Calculated properties

When an O atom (bonded to 1 In and 3 Zn; 3.61 Å from the defect) at an O vacancy holding one H (charge -1; as H on metal; the missing O was bonded to 2 Ga and 1 Zn; nearest metals Ga at 1.6 Å, Zn at 1.6 Å, Ga at 1.9 Å, Zn at 3.6 Å and Ga at 3.8 Å) in InGaZnO₄ in the amorphous phase is calculated with LAK on r²SCAN geometries (remark: such values missed their lab check; a learned potential made the glass; metals trap two of the electrons, and in HSE06 such forms are almost never as stable as charge +1; includes a lasting rearrangement of the glass), the ¹⁷O quadrupolar coupling constant C_Q is 0.73 MHz.